First-principles data

hexagonal Al2ZnB6 in P6/mmm, P6/mmm order with 42% unlike pairs by HSE12s -> density of states N(E) averaged over approximately EF ± 0.4 eV 0.089 states/eV per atom